{"formula": "the reaction MoCp(CO)2(NO)* → Mo(cyclo[CCHCHCHCH])(CO)2(NO)* + H* on Mo(110) precovered with 11.4 O per nm²", "case": "1.75 nm² cell", "xc": "harmonic transition-state theory on r2SCAN+rVV10//rev-vdW-DF2", "remark": "the same calculation in rev-vdW-DF2 missed its lab check on clean surfaces' barriers; the layer rearranges into a higher form than its reference, and a lower one may exist; the layer has a lower arrangement that the search missed; may be too fast, as any rise to the separated fragments isn't counted", "log10 of the rate constant of the forward reaction in s⁻¹ at 200 °C": -1.1, "log10 of the rate constant of the forward reaction in s⁻¹ at 300 °C": 1.4, "log10 of the rate constant of the forward reaction in s⁻¹ at 400 °C": 3.2}
{"formula": "the reaction H2* + I* → HI* + H* on Al-terminated θ-CuAl2(001) precovered with 6.8 I per nm²", "case": "1.46 nm² cell", "xc": "harmonic transition-state theory on optB88-vdW//rev-vdW-DF2", "remark": "the same calculation in rev-vdW-DF2 missed its lab check on clean surfaces' barriers; the surface itself rearranges; the path may rise further; only an estimate, as no saddle converged", "log10 k_fwd (s⁻¹ per site, unit coverages) at 200 °C": 2.3, "log10 k_fwd (s⁻¹ per site, unit coverages) at 300 °C": 3.6, "log10 k_fwd (s⁻¹ per site, unit coverages) at 400 °C": 4.5, "lg(k_rev/s⁻¹) at 300 °C, site-normalised, unit coverages": 6.4}